Simulation summary

compound  symmetry  theory  remark  VO2–NbO2 mixing energy (Cmcm endmembers as reference) [meV/atom]
Nb3VO8  C2/m  SevenNet-0 (machine-learned potential)  doubtful: the cell and its end members may not have kept one structure  -128.6